Q: What does vdW-DF-cx give for AlO(OH) [R3m]?
A: The calculated bandgap is 5.93 eV.

Task: estimate the r²SCAN result for UReB4 [P2/m, #10].
Answer: cell volume per atom 10.3 A^3/atom

Task: estimate the r²SCAN+rVV10 result for AlGe2AsO8 [Immm].
Answer: net spin moment 0.00 μB per atom

Q: What does r²SCAN give for a neutral O vacancy in BiIrO4 [P2_1/c, #14] (oxygen chemical potential at its upper limit)?
A: The defect formation enthalpy ΔH_f is 1.90 eV.

Task: estimate the r²SCAN+rVV10 result for La4Sb3N [I-42d, #122].
Answer: cell volume per atom 31.2 A^3/atom

Q: What does r²SCAN give for the (3-1-21) facet of Hf3TaWSi3N [P-31m, #162]?
A: The surface energy per unit area is 2.46 J m⁻².

Task: estimate the r²SCAN+U result for Ca8PbCu7F32 [P1].
Answer: calculated density 4.23 g/cm³ and energy relative to competing phases 18 meV/atom

Task: estimate the r²SCAN+U result for Sm2MnAlO6 [P21/c] (remark: 4f moments left out).
Answer: net spin moment 0.00 μB per atom

Q: What does r²SCAN give for Lu8Nb8O31 [P1, #1]?
A: The formation energy per atom is -3.37 eV per atom.

Q: What does r²SCAN give for the (001) facet of Ta5Mo2C5 [I4/mmm, #139]?
A: The surface energy per unit area is 1.77 J m⁻².

Q: What does r²SCAN give for the (131) facet of ZrNiB2 [Cmcm, #63] (spin-restricted)?
A: The WF is 4.26 eV.

Task: estimate the r²SCAN result for the (112) facet of BaSrPd4Si4 [P4/mmm, #123].
Answer: WF 3.46 eV